Computed values

compound; method; remark; result
Pm-3n Mo3Si(110) on Cmcm SrSn(010); r2SCAN+rVV10; -; "ideal work of separation (W_sep) 1.97 J/m²; minimum atom–atom distance between film and substrate 2.82 angstrom; contact potential difference Φ(Mo3Si) − Φ(SrSn) 1.67 eV"
Co(0001) coating on berlinite-type GaPO4(01−12); r2SCAN+rVV10; this method failed a lab check: a work of adhesion's change between two substrates; "separation work 1.24 J/m²; adhesion work (no more than twice the surface energy of the metal) 1.24 J/m²; θc 121 deg"